According to HSE06, Au on Ga's site in zinc-blende GaAs (F-43m) (charge 0, spin 1, about C3v symmetry, nucleus: As with 4 Ga at 2.45 Å, 6.26 Å from the atom with the most spin, mean of 3 alike) (remark: the ground state is unsure; sensitive to the k-mesh) has a quadrupole coupling eQVzz/h of ⁷⁵As of -3.34 MHz, a field-gradient asymmetry η of 0.68, a net spin on the atom (in its Voronoi cell) of 0.021 electrons, a net s spin on the atom (in its PAW sphere) of 0.001 electrons and a net p spin on the atom (in its PAW sphere) of 0.013 electrons.